Si on the Ti sublattice at the Σ5 symmetric tilt grain boundary with (210) boundary plane and [001] tilt axis in rock-salt TiN, 0.80 nm² per solute atom by RPBE (remark: not checked against measurements; the solute relaxes over 1 Å off that site) → segregation energy at the most stable site, relative to a substitutional site in bulk TiN (negative = favorable segregation) -0.64 eV